Crystal & System & Functional & Remark & Δn_s in the atomic sphere relative to the same atom without the defect \\
\hline
a-InGaZnO4 (cooling rate 3 K/ps) & In atom (with a share of the trapped electrons; neighbours O at 2.18, 2.19, 2.30, 2.30 and 2.32 Å; nearest metal Ga at 3.15 Å; 3.68 Å from the defect) at interstitial H (charge -1; as a hydroxyl; nearest metals Ga at 2.4 Å, In at 2.5 Å, In at 2.8 Å, In at 3.2 Å and Zn at 3.3 Å) & r2SCAN meta-GGA & a learned potential made the glass; it may ionize in a larger cell; metals trap two of the electrons, and in HSE06 such forms are almost never as stable as charge +1; includes a lasting rearrangement of the glass & 0.13 \\